Simulation summary

Ga4AlBN4BiSb in Cm was studied in GGA-PBEsol (remark: doubtful: the cell and its end members may not have kept one structure), where its mixing enthalpy with respect to Cm Ga4AlBN4Sb2 and Cm Ga4AlBN4Bi2 equals 11.18 meV per atom.